HISS predicts that an O vacancy adjacent to 2 Y atoms substituted for 2 Hf atoms near the monoclinic HfO2(001)–amorphous SiO2 interface (interface 1, 0.7 Å deep in the monoclinic HfO2) (remark: one site in one model; one charge is only metastable; the same calculation in HSE06 missed its lab check) has a defect level (-1/-2) measured from the valence band edge of monoclinic HfO2 of 6.78 eV.